DFT results

## Cu2Al3 (space group No. 164), neutral Al vacancy (VAl) (6-fold site), 45-atom supercell
r2SCAN+D3(BJ) results
D(E) averaged from about 0.4 eV below to about 0.4 eV above EF: 0.224 states/eV per atom

## BiPd (space group No. 194), Sb dopant on a Bi site (SbBi), with 6.25% antimony
DFT (PBE) results
D(E) averaged from about 0.4 eV below to about 0.4 eV above EF: 0.506 states/eV per atom